First-principles data

Task: estimate the r2SCAN result for the Si_B–Be_B pair in h-BN (space group P63/mmc) (at the measured lattice, charge 0) (remark: such values missed their lab check, which had only other elements).
Answer: B 1s binding energy shift from the defect-free crystal in the initial-state approximation, for one atom 3.4 Å from the defect centre (highest value of 3 site types at this distance) 0.98 eV, B 1s binding energy shift from the defect-free crystal in the initial-state approximation, for one atom 3.8 Å from the defect centre (lower value of 2 site types at this distance) -0.77 eV, initial-state B 1s core-level shift (CLS, binding-energy scale) from pristine bulk for one atom in the shell 3.8 Å from the defect center, higher in value of the shell's 2 site classes 1.01 eV and initial-state B 1s core-level shift ΔE_B with respect to the perfect crystal for the atom at 3.9 Å from the defect centre 0.23 eV